Task: estimate the TASK result for a threefold-coordinated Si with a dangling bond and three Si neighbours near the interface of SiO2 with Si0.75Ge0.25(001) pseudomorphically strained to Si (0.8 Å from interface 2 on the Si0.75Ge0.25 side) (remark: one site in one model; the same calculation in HSE06 failed its lab check on Si and SiC).
Answer: Fermi level position above the Si0.75Ge0.25 VBM where the stable charge state changes between 0 and -1 0.53 eV